First-principles data

formula  symmetry  functional  density of states within about 0.4 eV of the Fermi energy [states/eV per atom]  spin polarization near the Fermi level [%]  highest spin magnetic moment among all atomic sites [Bohr magnetons]
Sr₂ZrRuO₆  C2/m, monoclinic  PBE  0.204  -54.00  1.424